Simulation summary

Q: What does PW91 give for zinc blende Si0.5Sn0.5?
A: The E_form is 0.15 eV/atom.

Q: What does DFT (LDA) give for TiMoTe4 (space group P-6m2)?
A: The N(E) within ~0.2 eV of E_F is 0.366 states/eV per atom.

Task: estimate the PET-OMAD-S (machine-learned potential) result for PbSi4Ge5 (space group I-4m2).
Answer: atomic volume 23.0 Å³/atom

Q: What does DFT (PBEsol) give for Cu6CSe (space group P-6m2)?
A: The N(E) within ~0.2 eV of E_F is 0.214 states/eV per atom.

Task: estimate the DFT (r2SCAN) result for ordered Hf0.25Ti0.75O2 (space group Pmmm) (+1.6% [010] uniaxial strain).
Answer: E_strained − E_unstrained 3.276 meV atom⁻¹ and uniaxial tensile stress (negative in compression) 6.265 GPa

Task: estimate the DFT (PBEsol) result for TlBiSeTe (space group R3m) (under biaxial strain of -3% in the (0001) plane).
Answer: lattice parameter a 4.237 Å, length of lattice vector c 23.50 Å, mass density 8.451 g/cm3, mean nearest-neighbour distance 3.032 Å, shortest Se nearest-neighbour distance 2.969 Å and longest Se bond length in the first coordination shell 3.120 Å

Q: What does PET-OMat-S (machine-learned potential) give for Ta2Nb2TiWN6 (space group P-6) (remark: without LO-TO splitting)?
A: The top zone-centre optical mode is 663 cm^-1.

Task: estimate the PET-OMat-S (machine-learned potential) result for MgTe3 (space group P-421m).
Answer: elastic stiffness constant C44 2.29 GPa and Voigt-Reuss-Hill Poisson ratio ν_VRH 0.288